Computed values

the study of adsorption in HSE06 (starting from r2SCAN's structures) run on (0001) Rh2AlSi2 surface (P-3m1, #164) finished: adsorption energy of H by HSE06 = -0.034 eV